hexagonal NbPtS2 in P-6m2 by PBE => crystal density 8.31 g/cc, energy relative to the most stable decomposition products 131 meV per atom, atomisation energy per atom 5.41 eV/atom, N(EF) 0.37 per eV per atom
trigonal NiW10C10 in P3m1 by r²SCAN => crystal density 14.93 g/cc, atomisation energy per atom 7.69 eV/atom, N(EF) 0.147 per eV per atom
trigonal TiSeS in P3m1 by rev-vdW-DF2 => formation energy from the elements -1.3 eV/atom
PrOs2B2 in Fddd by r²SCAN => crystal density 11.86 g/cc, energy relative to the most stable decomposition products -54 meV per atom, N(EF) 0.36 per eV per atom
BaPaO3 in Pm-3m, (110) surface by r²SCAN => specific surface energy 0.6 J/m2
tetragonal ThAsSe in P4/nmm by r2SCAN+rVV10 => crystal density 8.86 g/cc, energy relative to the most stable decomposition products 7 meV per atom, atomisation energy per atom 5.72 eV/atom, N(EF) 0.33 per eV per atom
negatively charged NV center with a back tin atom in cubic SiC strained by (+0.5%, +0.5%, 0%) by PBE spin-spin tensor => axial zero-field splitting (ZFS) constant D 1473 MHz
(1 1 2) tetragonal Au2Pd2Mg3 surface in I4/mmm by r²SCAN => electron work function 4.2 eV